First-principles data

[r2SCAN-D4//PBE0-D3(BJ)] gas-phase reaction GeCl2(OH)2 → GeCl(OH)2 + Cl: bond dissociation enthalpy at 298 K = 378.7 kJ/mol